Computed values

| Compound | Theory | Remark | Al–V pair migration energy along [0001] (Ru sites) [eV] | Activation energy for migration of the Al interstitial or interstitialcy along [4-510] [eV] |
|---|---|---|---|---|
| Al diffusion along the Σ7 (21-30)[0001] symmetric tilt grain boundary in hcp Ru | GGA-PBEsol | the same calculation in r2SCAN missed its lab check; may depend on the cell's width | 1.92 | 3.64 |